Simulation summary

(101)-oriented α-cristobalite SiO2 with a single-silanol surface concentration of 4.9 × 10¹⁴ cm⁻², O atom (in CrHO3; bonded to H and Cr; accepting an H bond from O, donating an H bond to O) of the adsorbed product of the step O-CrO2Cl* + H2O → O-CrO2(OH)* + HCl (earlier: CrO2Cl2 binds at O-H and loses Cl as HCl), surface coverage 0.61 nm⁻²
functional: HSE06 ΔSCF on r2SCAN+rVV10 geometries
remark: its lab check passed, but had no case like this; the product may have lower forms; less sure, as electrons probably drifted into a level that the hole pulls down
O 1s BE (vs. E_vac of the adsorbate-free surface, one-point calibration to experiment): 537.87 eV
XPS chemical shift of O 1s from the substrate component: -0.08 eV